Calculated properties

When the aqueous oxidation of the Si-Si bond of Si(OH)-Si at a corner of a ten-atom cage cut from silicon and capped with H, as on a (111) face (a cluster model of silicon) by HO2⁻ (3 additional explicit water molecules, 1 M etchant, stepwise oxidation) is calculated with r2SCAN-D4/SMD//B3LYP-D4 (remark: this method missed its lab check; the change with temperature is unreliable), the log₁₀(k_TST/s⁻¹) per bond (80 °C, [etchant] = 1 M) is 6.6.

When strontium nickel phosphide (SrNi5P3) (space group No. 63) (axes a < c < b) is calculated with DFT-r2SCAN, the lattice parameter a is 3.588 Å, the b-axis lattice constant is 11.675 Å and the c is 11.520 Å.

When gaseous VO(OMe)3 (name: trimethoxooxovanadium) is calculated with ωB97M-V//ωB97X-D3(BJ), the V 3d contribution to the orbital occupied by the extra electron at the optimized anion geometry is 80 %, the O 2p contribution to the orbital occupied by the extra electron at the optimized anion geometry is 12 %, the weight of the relaxed anion's excess-electron orbital outside the span of the occupied free-atom shells is 5 % and the r_rms of the extra electron's orbital in the relaxed anion is 1.1 Å.

When the gas-phase reaction SiCl2(PMe3) → SiCl2 + PMe3 is calculated with a collision-limit estimate on r2SCAN-D4//PBE0-D3(BJ) (remark: not checked against measurements), the log₁₀ of the upper-bound high-pressure-limit rate coefficient in s⁻¹ at 200 °C is 4.9, the log₁₀ of the upper-bound high-pressure-limit rate coefficient in s⁻¹ at 300 °C is 7.2 and the log₁₀ of the upper-bound high-pressure-limit rate coefficient in s⁻¹ at 400 °C is 8.8.

When a substrate-free Hf0.5Zr0.5O2 film with a thickness of 5 cation layers, cut parallel to the (111) plane of the polar Pca21 crystal (polarization along the c axis, alternating Hf/Zr layers, coverage of 4 HF per 45 Å² on each surface) is calculated with one-shot HSE06 on r2SCAN+rVV10 orbitals and geometries (remark: this method missed its lab check; some molecules are loosely bound and turn easily; sensitive to the arrangement of H; the k-mesh can miss a band edge), the bulk-referenced ionization potential of the positively polarized surface is 6.41 eV and the ionization energy from the bulk VBM at the negative polar surface is 9.65 eV.

When the transition state for diffusion of O into the Si-terminated C54-TiSi2(111) surface (axes a < b < c, the most weakly bound atom of an adsorbed layer of 4.4 O atoms/nm² (3 per cell), with the others left on the surface, between its most stable site on the surface and that up to 2.15 Å deep) is calculated with rev-vdW-DF2 (remark: the clean surface is partly reconstructed), the perpendicular height of oxygen measured from the outermost atoms of the clean surface is -0.77 Å, the r(O–nearest Si) is 1.71 Å, the r(O–nearest Ti) is 1.91 Å, the r(O···O) to the closest other O in the layer is 2.51 Å and the O Bader charge is -1.47 e.

When intact adsorbed MoOCl4 on HfO2(-111) (monoclinic, hydroxylated, 2.3 terminal OH nm⁻² + 2.3 bridging OH nm⁻²) (adsorbed at an areal density of 0.76/nm²) is calculated with r2SCAN on r2SCAN+rVV10 geometries (remark: partly dissociated, with a bond stretched by over 18%; a bond of the surface opens), the ΔE_vac (adsorbate-covered minus adsorbate-free surface) is 0.60 eV.

When the transition state of the gas-phase ligand exchange Ru(EtCp)2 + Al(CH3)3 → Ru(EtCp)(CH3) + Al(EtCp)(CH3)2 (step 1 of 2 on the singlet surface) is calculated with ωB97X-D3(BJ), the d(Al–C) for the bond formed by the reaction is 2.34 Å and the aluminum-carbon bond order from Mayer analysis for the bond that the reaction forms is 0.40.

We ran DFT-r2SCAN on one F atom replacing one O atom in amorphous Ga-Zn oxide (Ga:Zn atomic ratio 1:2) (defect charge +1, fluoride anion with Ga–F and Zn–F bonds of 1.91 and 2.14 Å, respectively) (remark: a learned potential made the glass) and found that its wavenumber of the highest harmonic normal mode of the defect in a frozen host is 393 cm-1 and its net charge on that F (Bader partitioning) is -0.79 e.

When an O atom (bonded to 2 In and 1 Zn at 1.91 to 2.08 Å) in amorphous InGaZnO4 (defect-free, quenched sample 3) is calculated with LAK on r2SCAN geometries (remark: such values missed their lab check; a learned potential made the glass), the ¹⁷O QCC (C_Q) is 5.49 MHz.

We ran r2SCAN+rVV10//rev-vdW-DF2 on the dissociation step *H2 → 2 *H on the (0001) facet of Ti5Si3 terminated by both Si and Ti (remark: not checked against measurements; run without spin, with rev-vdW-DF2's change with spin added; the program warned about an electronic state) and found that its reaction energy relative to isolated adsorbed species, without coadsorbate interactions is -2.49 eV.

We ran ωB97M-V//ωB97X-D3(BJ) on the reactant complex of the gas-phase ligand exchange SnCl4 + AlI3 → SnCl3I + AlClI2 (singlet) (remark: not checked against measurements) and found that its ΔH_298 with respect to the isolated reactants is -27.1 kJ mol⁻¹.

When interstitial H near the interface of pseudomorphic Al0.25Ga0.75N on GaN(0001) (5.3 Å into the GaN from interface 1, the Ga face, (0001), of GaN against Al0.25Ga0.75N, bonded to 1 N at charge +1, bonded to 3 Ga at charge -1) is calculated with TASK (remark: one site in one model; a metastable level in HSE06; the same calculation in HSE06 missed its lab check), the ε(0/-1) − E_VBM, GaN is 1.47 eV.

We ran transition-state theory on rev-vdW-DF2//r2SCAN+rVV10 on SiHCl3 adsorbed on amorphous Si3N4 with 4.3 NH2 and 4.3 NH per nm² (1.16 nm² cell) (remark: not checked against measurements; includes a surface proton's move; one patch of a glass that a learned potential made; the slab has a lower form) and found that its Arrhenius desorption activation energy of the intact molecule at 250 °C is 0.74 eV, its log10[k_des,mol (s⁻¹)] at 150 °C is 9.2, its log10[k_des,mol (s⁻¹)] at 250 °C is 10.9, its log10[k_des,mol (s⁻¹)] at 350 °C is 12.0 and its log10[k_des,mol (s⁻¹)] at 450 °C is 12.8.

We ran r2SCAN + SOC + Boltzmann transport with a constant mean free path on the Zr-Be compound ZrBe5 (space group No. 191) (structure optimized with r2SCAN) (remark: the same calculation in r2SCAN missed its lab check) and found that its ordinary Hall coefficient for B ∥ a and ω_cτ ≪ 1 at 295 K (R_H < 0 for electrons) is 6.80 ×10⁻¹⁰ m³/C, its low-field ordinary Hall coeff. (295 K, B ∥ c, n-type negative) is 8.34 ×10⁻¹⁰ m³/C and its orientationally averaged weak-field ordinary Hall coefficient at 295 K is 7.31 ×10⁻¹⁰ m³/C.

When atomic O adsorbed on 4H-SiC(0001), with one H on each top Si atom (coverage 1.02 per nm²) is calculated with HSE06-D3//r2SCAN+rVV10 (remark: not checked against measurements; at best metastable, as a reacted form is lower in r2SCAN+rVV10; a bond of the surface opens), the E_ad (negative values indicate attraction to the surface) is -3.17 eV and the adsorption energy per half O2 molecule consumed, free O2 as reference is -0.45 eV.

When gaseous GeH(vinyl)⁻ (doublet, anion of: hydrido(vinyl)germanium) is calculated with ωB97X-D3(BJ), the Ge(center)–H(ligand) distance is 1.618 Å, the Ge(center)–C(ligand) distance is 1.984 Å and the carbon–germanium–hydrogen angle is 94 °.

We ran DFT-r2SCAN on an ordered alloy formed by replacing 1 out of every 2 Ge atoms with Sn in Ge (space group No. 227) (electrically neutral F-43m cell of GeSn, shear loading along [11-2] on (111), fully relaxed apart from the imposed shear) and found that its ε_⊥ (normal to the slip plane) at shear strain γ = 1.4% is 0.0 %, its ε_⊥ (normal to the slip plane) at shear strain γ = 3.5% is 0.0 %, its ε_⊥ (normal to the slip plane) at shear strain γ = 7% is 0.1 %, its ε_⊥ (normal to the slip plane) at shear strain γ = 10.5% is 0.2 %, its ε_⊥ (normal to the slip plane) at shear strain γ = 14% is 0.3 % and its ε_⊥ (normal to the slip plane) at shear strain γ = 17.5% is 0.3 %.

We ran optB88-vdW//rev-vdW-DF2 on MoN(CO) on β-Mo2N(001) with both Mo and N atoms in the terminating layer (remark: the same calculation in rev-vdW-DF2 missed its lab check) and found that its E_form (ref. Mo(s), CH4(g), H2O(g), NH3(g), H2(g)) is 1.84 eV.

We ran rev-vdW-DF2 on SiF2I on Ni/Si-terminated NiSi(111) and found that its minimum adsorbate–surface Si–Ni distance is 2.18 Å, its minimum adsorbate–surface I–Si distance is 2.69 Å, its intramolecular F–Si bond length of the adsorbed species is 1.61 Å and its intramolecular Si–I bond length of the adsorbed species is 2.73 Å.

We ran PBEsol on HSE06 geometries on the N_{i} defect in wurtzite GaN (space group No. 186) (charge +2, spin 1/2, about C1 symmetry, nucleus: Ga with 4 N at 1.88 to 2.05 Å, 2.7 Å from the atom with the most spin) and found that its nuclear quadrupole coupling constant (NQCC) of gallium-69 is 65.7 MHz and its local spin population from Voronoi analysis is 0.036 electrons.

When an In atom (bonded to 5 O; 2.66 Å from the defect) at an O vacancy (charge 0; the missing O was bonded to 4 In; nearest metals In at 2.0 Å, In at 2.0 Å, In at 2.4 Å, In at 2.7 Å and In at 4.0 Å) in amorphous In2O3 (a-In2O3) is calculated with HSE06 on r2SCAN geometries (remark: such values missed their lab check, which had only other elements; a learned potential made the glass; it may ionize in a larger cell; the sign means little, as η is near 1), the ¹¹⁵In quadrupolar coupling constant C_Q is -202 MHz.

We ran TASK on V_O+NH near the interface of amorphous HfO2 on amorphous In2O3 (depth in a-In2O3 = 1.3 Å, relative to interface 1) (remark: one site in one model; shallow levels aren't counted; the passivant doesn't stay bonded at the defect; includes a wider rearrangement of the stack) and found that its preferred charge state for a Fermi level at the valence band top of amorphous In2O3 is 4 e and its defect charge state with the Fermi level at the conduction band edge of amorphous In2O3 is 0.00 e.

We ran rev-vdW-DF2 on Al(N(CH3)2)2F* on Al-terminated Al3Ta(110) (remark: this method missed its lab check) and found that its adsorption energy, with more negative values meaning stronger binding is -3.10 eV and its E_form (ref. Al(s), CH4(g), NH3(g), HF(g), H2(g)) is -1.13 eV.